compound	space group	case	theory	remark	result
monoclinic Cd5Se2Te3	Cm	antimony atom occupying a selenium lattice site, on 1 of 6 sublattice sites	DFT-PBEsol	-	ΔE_sub 1.92 eV
TiZn6	R-3m	(0001) surface, 6.9 Å film	DFT (r2SCAN)	-	surface energy σ 1.18 J/m^2
Al2PSb	Fdd2	-	rSCAN	doubtful	CBM effective mass 0.33 m_e
ScInAl	-	(11-20) film, about 14 Å thick	DFT (r2SCAN)	-	WF 4.29 eV
fluorite-type PtSn2	Fm-3m	Nb substituting for Sn, 1 in 16	r2SCAN+rVV10+SOC	-	electronic DOS in a window of about ±0.4 eV centered on the Fermi energy 0.352 states/eV per atom
hexagonal CeAgPb	P63mc	(10-10) facet, t_film = 8.4 Å	DFT (LDA)	-	electronic DOS in a window of about ±0.2 eV centered on the Fermi energy 3.927 states/eV per atom; spin polarization P close to the Fermi level 85.82 %; largest on-site spin moment 0.773 μB
tetragonal Ba2IrO4	P4/mmm	chlorine atom occupying an oxygen lattice site, on 1 of 16 sublattice sites	DFT-PBEsol	not the ground state; doubtful: the moment doesn't fit the electron count, so bands are partly filled on this k-mesh	electronic DOS in a window of about ±0.4 eV centered on the Fermi energy 0.432 states/eV per atom; spin polarization P close to the Fermi level -14.01 %; total magnetization of the cell 10.4 μB; largest on-site spin moment 1.184 μB
tetragonal Ba2SrZn	P4/mmm	neutral zinc interstitial, supercell size: 32 atoms	DFT (r2SCAN)	-	largest host-atom relaxation distance 0.140 Å
cubic LiScIrSb	F-43m	(110) facet, t_film = 9.0 Å	DFT (r2SCAN)	-	mean nearest-neighbour distance 2.659 Å; film thickness measured between the outermost atomic centers 9.825 Å; smallest interatomic separation 2.555 Å
BaSc2HfO6	Pmc21	-	DFT-PBEsol	-	E_f -3.38 eV per atom
rhombohedral Ca2BiI	R-3m	neutral bismuth vacancy, supercell size: 28 atoms	DFT (r2SCAN)	-	average outward displacement of the defect's nearest neighbors -0.061 Å; largest host-atom relaxation distance 0.073 Å
orthorhombic CaPdSnGe	Cmc21	-	SOGGA	doubtful: it includes the strain energy of another functional's geometry	E_f -0.69 eV per atom
Cd4S3Se	C2/m	(010) surface, 7.7 Å film	DFT (LDA)	-	IP 5.31 eV
SrCaGa4O8	Imm2	neutral O vacancy (site 2 of 3), 28-atom cell, from the pure elements	hybrid DFT (HSE06)	-	energy of formation 3.83 eV
Mo4ReS8Se2	Cm	sheet, 1 layer	TASK	-	WF 3.95 eV
rhombohedral Mg3Zn3SeO5	R32	-	DFT-PBEsol	-	volume per atom 13.1 Å³/atom